Formula & Space group & System & Functional & Remark & Result \\
\hline
amorphous In-Ga-Zn oxide (In:Ga:Zn = 1:3:6) & - & O atom (neighbours Zn at 1.91 Å (which has 3 O), Zn at 1.96 Å (5 O), In at 2.08 Å (4 O); 2.77 Å from the defect) at an O vacancy (charge 0; the missing O was bonded to 1 In, 1 Ga and 2 Zn; nearest metals Ga at 1.7 Å, Zn at 1.7 Å, Zn at 1.9 Å, In at 2.8 Å and Ga at 3.5 Å) & LAK with a full core hole on r2SCAN geometries & such values missed their lab check; a learned potential made the glass & E_onset(with defect) − E_onset(without defect) for the same atom's O K-edge absorption -0.38 eV; ΔE_centroid (O K-edge XAS, relative to the same atom without the defect) 0.26 eV \\
gas-phase dissociation BCl3(py)⁺ → BCl2(py)⁺ + Cl & - & py: pyridine & ωB97M-V//ωB97X-D3(BJ) & not checked against measurements & ΔE of dissociation at 0 K 0.31 eV \\
adsorbate-free Ir (111) facet & - & N atom (bonded to N and C, and to Ir of the surface) of intact adsorbed benzotriazole, adsorbed at a surface density of 0.98 × 10¹⁴ per cm² & r2SCAN ΔSCF on r2SCAN+rVV10 geometries & its lab check passed, but had no case like this & N 1s core-electron binding energy (CEBE) from E_F on a scale anchored to one measured line 398.68 eV \\
an O vacancy in amorphous InGaZnO4 of low density (5.53 g/cm³) & - & mean over O sites bonded to 1 In + 1 Ga + 2 Zn & r2SCAN meta-GGA & a learned potential made the glass; not checked against measurements & energy relative to the average O site, charge +2 0.03 eV \\
free pair of neutral beryllium and tellurium atoms & - & lowest-energy state found, μ > 0 for Te(δ+) polarity & scalar-relativistic r2SCAN & - & μ at 1.5 Å separation -2.83 D; μ at 1.6 Å separation -3.21 D; μ at 1.8 Å separation -3.77 D; μ at 2 Å separation -4.16 D \\
Si(111) with a single hydrogen atom chemisorbed on each first-layer silicon atom & - & etch step (*Si)SiH2Cl + HCl(g) → *SiH + SiH2Cl2(g) (HCl breaking the last Si-Si back bond), 1.15 nm² surface cell & HSE06-D3(BJ)//r2SCAN+rVV10 with a ωB97M-V cluster correction & not checked against measurements & reactant adsorption energy (negative if bound) -0.21 eV; energy of the separated products relative to the separated reactants -0.59 eV; ΔE (separated reactants → adsorbed products) -0.88 eV; desorption energy of the gas-phase product 0.29 eV \\
gaseous BMe(PH3) & - & name: methyl(phosphine)boron & ωB97M-V without VV10//ωB97X-D3(BJ) & a ground state's spin is unsure & molecular dipole moment 2.25 D \\
gallium nitride & - & Sn(Ga)–Va(Ga), in the lowest-energy configuration along its migration path & HSE06 hybrid DFT & a rival form or path lies close; not checked against measurements & lowest principal elastic dipole moment at charge -2 and E_F = E_v (positive sign: defect expands the lattice) 10.0 eV; median eigenvalue of P_ij for q = -2 and E_F = E_v (positive = lattice expansion) 11.2 eV; maximum eigenvalue of the elastic dipole tensor P_ij for q = -2 and E_F = E_VBM (positive = expansive) 13.7 eV \\
gaseous GeI3⁺ & - & cation of: triiodogermyl radical & ωB97M-V//ωB97X-D3(BJ) & - & spin multiplicity of the lowest electronic state 1 \\
OH-terminated amorphous SiO2 (4.1 OH nm⁻²) & - & reaction [C2H3O2]* + Ru(cymene)(chd) → [C2H3O2]Ru(cymene)* + chd (Ru(cymene)(chd) = (1,3-cyclohexadiene)(p-cymene)ruthenium) at a full inhibitor layer of acetic acid (bound by AcOH + OH* → C2H3O2* + H2O; 3.4 per nm²), less one molecule per cell,, 1.45 nm² supercell & ωB97M-V//r2SCAN+rVV10 & not checked against measurements; one patch of a glass that a learned potential made; the slab has a lower form & energy of the separated products relative to the separated reactants 1.66 eV \\
GaN (P63mc) with Sn on 2.78% of the Ga sites (1.2×10²¹ cm⁻³) & - & periodic array of neutral dopants, at the undoped r2SCAN lattice, no spin-orbit coupling & LAK on r2SCAN geometries & not checked against measurements & Fermi level relative to the conduction band minimum in the rigid-band model of the undoped host with the same number of electrons 1.299 eV; rigid-band density of states at the Fermi level of the undoped host at the same electron concentration 2e+21 per eV per cm³ \\
amorphous In-Ga-Zn oxide (In:Ga:Zn = 3:1:1) & - & In atom (bonded to 5 O; 3.83 Å from the defect) at an O vacancy (charge 0; the missing O was bonded to 3 In and 1 Ga; nearest metals In at 2.1 Å, In at 2.1 Å, Ga at 2.2 Å, In at 2.4 Å and In at 2.6 Å) & LAK on r2SCAN geometries & such values missed their lab check, which had only other elements; a learned potential made the glass; it may ionize in a larger cell & ¹¹⁵In quadrupole coupling C_Q (eQV_zz/h) 198 MHz \\
OH-terminated amorphous TiO2 (4.1 OH nm⁻²) & - & reaction O-[C3H9Si]* + Ti(NMe2)4 → O-Ti(NMe2)3* + [C3H9Si]NMe2 (Ti(NMe2)4 = tetrakis(dimethylamido)titanium) at a full inhibitor layer of (dimethylamino)trimethylsilane (bound by SiMe3(NMe2) + H* → SiC3H9* + C2H7N; 3.4 per nm²), 1.46 nm² supercell & HSE06-D3(BJ)//r2SCAN+rVV10 & not checked against measurements; one patch of a glass that a learned potential made & ΔE_rxn (separated reactants → adsorbed products) 0.40 eV \\
layer of O adatoms on the Si-terminated (10-12) surface of TaSi2 & - & surface cell area 1.53 nm² & RPBE//rev-vdW-DF2 & not checked against measurements; the surface itself rearranges; lies above a mixture of thinner and denser layers in rev-vdW-DF2 & ΔE_f per adsorbate at 5.9 nm^-2 vs. O2(g), mean -3.24 eV; ΔE_f per adsorbate at 7.9 nm^-2 vs. O2(g), mean -3.20 eV; ΔE_f per adsorbate at 9.8 nm^-2 vs. O2(g), mean -3.24 eV; ΔE_f per adsorbate at 11.8 nm^-2 vs. O2(g), mean -3.22 eV; ΔE_f per adsorbate at 18.3 nm^-2 vs. O2(g), mean -3.16 eV \\
polar orthorhombic Pca2_1 phase of HfO2 with 12.5% of its cations replaced by Y clustered on neighbouring sites and 3.12% of its O sites vacant for charge compensation & - & stress-free Hf28Y4O62 cell, monodomain, 1 = long axis, 3 = polarization direction with fluorite as the nonpolar reference & r2SCAN+rVV10 & functionals disagree widely & clamped-ion contribution to the piezoelectric constant e33 0.50 C m⁻²; internal-strain contribution to the piezoelectric constant e33 -0.43 C m⁻² \\
polar orthorhombic hafnium oxide & Pca21, orthorhombic & C(O), charge +3, spin 1/2, on the O site with 4 Hf at a mean 2.18 Å, about C1 symmetry, nucleus: Hf with 6 O at 2.02 to 2.32 Å and 1 C at 2.25 Å, 2.25 Å from the atom with the most spin & HSE06 hybrid DFT & the electron may be partly the host's own & local spin population from Voronoi analysis 0.074 electrons; integrated s spin density inside the atomic PAW sphere 0.002 electrons; PAW-sphere p spin population of the atom 0.006 electrons; d-orbital spin population in the atom's PAW sphere 0.064 electrons \\